DFT results

We ran HSE06@PBE on InGaO3 (R3c) (-3% biaxial strain in the (11-20) plane) and found that its theoretical minimum direct energy gap is 3.217 eV. Experimentally, unstrained InGaO3 (β-Ga2O3 type, C2/m) has a band gap of 3.3 eV (approximate).
We ran DFT-PBEsol on trigonal IrRhNiAl3 (#156) and found that its unit-cell edge length a is 4.175 Å, its unit-cell parameter c is 5.123 Å, its mass per unit volume is 9.337 g/cm3 and its mean nearest-neighbour distance is 2.529 Å.
We ran DFT-r2SCAN on trigonal HfTaMoC3 (#156) and found that its volume is 11.3 Å³ per atom.
When tetragonal Cs2Sr2BrCl5 (#139) is calculated with SevenNet-0 (machine-learned potential), the formation energy is -2.33 eV/atom.